Sr3CoPtO6 (space group R-3c, no. 167), Ga_Pt defect, 1 in every 4 substituted | GGA-PBEsol | net spin magnetic moment per cell: 13 μ_B | largest atomic spin magnetic moment: 2.590 μ_B
AA-stacked graphite (carbon), V_C^{0} defect, calculated in a cell of 72 atoms | TM (remark: doubtful: the moment doesn't fit the electron count, so bands are partly filled on this k-mesh) | net spin magnetic moment per cell: 1.666 μ_B | largest atomic spin magnetic moment: 0.259 μ_B
CsCdVCl6 (space group P312), neutral H interstitial, 27-atom cell | WC | net spin magnetic moment per cell: 7 μ_B | largest atomic spin magnetic moment: 2.132 μ_B
NaAgF4 (space group Fmmm, no. 69), Ca_Na defect, 1 in every 4 substituted | r²SCAN (remark: doubtful) | net spin magnetic moment per cell: 1 μ_B